Q: What does r2SCAN ΔSCF on r2SCAN+rVV10 geometries give for a surface Al atom (bonded to 5 O; 1.2 Å below the adsorbate-free surface's top heavy atom) beside reacted SiI4 (split into I3Si (on Al and O) and I (on Al)) on bare α-Al2O3(0001) (coverage 0.73 per nm²) (remark: its lab check passed, but had no case like this; its calibration, in a metal, may not carry over; other products may be lower)?
A: The core-level Al 2p3/2 binding energy (from the vacuum level of the adsorbate-free surface, calibrated to one measured line) is 78.51 eV.